Calculated properties

TiBiFe2O6 [R3, rhombohedral], lead atom occupying an iron lattice site (Pb_Fe) (6-fold site), 1 in 8 / DFT-PBEsol (remark: not the ground state) / unit-cell parameter a 5.365 Å / lattice parameter c 14.68 Å / average bond length at the dopant site (6 nearest neighbors) 2.554 Å / volume change per atom 6.338 %
YScAl4N6 [Cm, monoclinic] / DFT-r2SCAN / unit-cell parameter a 5.697 Å / lattice parameter b 9.967 Å / lattice parameter c 5.063 Å / density 3.764 g cm⁻³ / avg. NN distance r_NN 1.933 Å / average distance between Sc and its 4 nearest neighbours 2.143 Å